HSE06 hybrid DFT run on monoclinic HfO2 [P21/c], complex formed by a lutetium-on-hafnium substitution and a titanium-on-hafnium substitution, charge +2, spin 3/2, about C1 symmetry, nucleus: Lu with 7 O at 2.14 to 2.29 Å, part of the defect, 3.89 Å from the atom with the most spin (remark: the isotropic part lacks core polarization) finished: isotropic ¹⁷⁵Lu hyperfine coupling a = -13.1 MHz, anisotropic ¹⁷⁵Lu hyperfine constant b (A∥ = a + 2b) = -0.38 MHz